Formula; Symmetry; System; Theory; EA [eV]
Ga4InSb5; R3m, #160; (11-20) surface, t_film = 8.9 Å; PBE+D3(BJ); 3.80